DFT results

Crystal, System, Functional, Remark, Result
"SiOCH, modeled as methylated amorphous SiO2 with 2.8 Si-CH3 and 1.4 OH per nm²", "reaction O-H* + MoCp2H2 → O-MoH(C5H5)2* + H2 (MoCp2H2 = bis(cyclopentadienyl)dihydridomolybdenum), 1.45 nm² supercell", optB88-vdW//r2SCAN+rVV10, r2SCAN+rVV10 missed its lab check on barriers; one patch of a glass that a learned potential made; the slab may have a lower form, "activation barrier from the adsorbed state 1.75 eV; transition-state level, with the zero of energy at the separated reactants 0.70 eV"
otherwise H-covered Si(110), "reaction GeH3* → GeH* + H2(g) (elimination from an adsorbed fragment; the group's H leaves with one of its own H atoms) at two bonded surface atoms (Si-GeH3 and Si-H), 1.25 nm² cell", ωB97M-V//r2SCAN+rVV10 with a CCSD(T) cluster correction, not checked against measurements; a higher saddle may lie on the way; the saddle covers only part of the step; the surface rearranged as it relaxed, activation energy barrier (E_a) 1.89 eV; reverse activation barrier measured from the adsorbed final state 0.49 eV
amorphous HfO2 with 6.7 OH/nm², "reaction C4H10N* + H* → BuNH2 at a full inhibitor layer of butylamine (bound by BuNH2 + OH* → C4H10N* + H2O; 4.2 per nm²), 1.19 nm² supercell", rev-vdW-DF2//r2SCAN+rVV10, r2SCAN+rVV10 missed its lab check on layers' densities and losses; one patch of a glass that a learned potential made, kinetic barrier 0.66 eV; ΔE_r (products adsorbed on the surface) 0.09 eV; reaction energy to the separated products 0.91 eV; by-product desorption energy 0.82 eV
amorphous Al2O3 with an OH coverage of 7.2 nm⁻², "etch step *Al + *OH + HF(g) + H2O(g) → *Al-F + H2O(g) + H2O(g) (HF turning OH into H2O, with H2O as the proton's relay), 1.11 nm² surface cell", HSE06-D3(BJ)//r2SCAN+rVV10, "not checked against measurements; a lower path may exist; one patch of a glass that a learned potential made; the surface is metastable, as it has a lower form", "activation energy from the adsorbed state 0.48 eV; relative energy of the transition state, with the separated reactants as zero -1.02 eV; reverse reaction barrier with the products still adsorbed 0.45 eV"
Cl-covered Si(001)-2×1, "reaction PH3(g) + Cl* → PH2* + HCl(g) (exchange with a surface group; the two bonds swap partners) at a surface Ge atom next to Si, 2.36 nm² cell", rev-vdW-DF2//r2SCAN+rVV10, not checked against measurements, activation energy from the adsorbed state 0.67 eV; ΔE‡ measured from the infinitely separated reactants 0.54 eV; ΔE‡_rev (referenced to an intermediate) 0.28 eV
bare TiN(100) surface, "reaction [C4H9O3P]H* + HfCl4 → [C4H9O3P]HfCl3* + HCl at a full inhibitor layer of butylphosphonic acid (bound by BuPO3H2 → PC4H10O3* + ½ H2; 5.6 per nm²), 1.78 nm² supercell", optB88-vdW//r2SCAN+rVV10, "not checked against measurements; from a constrained structure, not a true saddle; its electronic state is in doubt", activation barrier from the adsorbed state 5.12 eV
β-Si3N4(0001) with 6.0 NH2 and 6.0 NH per nm², "etch step (*N)2(*NH)Si(SH) + HF(g) → (*N)2(*NH)SiF + H2S(g) (HF replacing SH), 1.50 nm² cell", HSE06-D3(BJ)//r2SCAN+rVV10 with a CCSD(T) cluster correction, r2SCAN+rVV10 missed its lab check on barriers, activation energy from the adsorbed state 1.98 eV; transition-state energy minus the sum of the isolated reactant energies 1.63 eV; E(TS) − E(adsorbed products) 2.79 eV